DFT results

At the PET-MAD-S 1.6 (machine-learned potential) level, Ag4Cu (P4/nmm) shows a mean atomic volume of 16.2 Å³/atom.